Calculations on N diffusion in fcc Cu (bulk) with GGA-PBEsol (remark: the same calculation in r2SCAN missed its lab check) yield an activation energy for interstitial N migration of 1.08 eV.
With r²SCAN, we obtain for N diffusion within the Σ5 symmetric tilt grain boundary with (210) boundary plane and [001] tilt axis in fcc Au (remark: this method missed its lab check; may depend on the cell's width) a diffusion barrier of interstitial N along [1-20] of 0.52 eV.